Simulation summary

crystal & case & theory & remark & result \\
\hline
monoclinic HfO₂(1̄11) fluorinated to 18.3 F atoms/nm² & O atom (bonded to H and C; donating an H bond to F, donating an H bond to O) of intact adsorbed hexafluoroacetylacetone (enol), 0.76 nm⁻² coverage & PBEsol ΔSCF on r2SCAN+rVV10 geometries & its lab check passed, but had no case like this; the surface is metastable, as it has a lower form; a bond of the surface opens & O 1s core ionization energy (relative to the vacuum level of the surface with no adsorbate, calibrated using one experimental peak) 540.47 eV; O 1s CLS relative to the substrate component 2.64 eV \\
bare α-Al2O3(0001) & surface O atom (bonded to 2 Al, and to C of the adsorbate; 0.1 Å above the adsorbate-free surface's top heavy atom) beside intact adsorbed hexafluorobutadiene, coverage 0.73 per nm² & r2SCAN ΔSCF on r2SCAN+rVV10 geometries & its lab check passed, but had no case like this & O 1s core ionization energy (relative to the vacuum level of the surface with no adsorbate, calibrated using one experimental peak) 537.91 eV; O 1s CLS relative to the substrate component 2.57 eV; O 1s BE shift from the substrate line (initial-state part only) 2.26 eV; final-state term of ΔEB(O 1s) relative to the substrate peak 0.31 eV \\
a-SiO₂ (4.1 OH/nm²) & surface O atom (bonded to H and Si; donating an H bond to O; level with the surface's top heavy atom; one of 2 alike) & HSE06 ΔSCF on r2SCAN+rVV10 geometries & its lab check passed, but had no case like this; one small patch, and a learned potential made the glass; the surface is metastable, as it has a lower form & O 1s core ionization energy (vacuum-level reference, calibrated using one measured peak) 537.80 eV; O 1s CLS relative to the substrate component -0.37 eV \\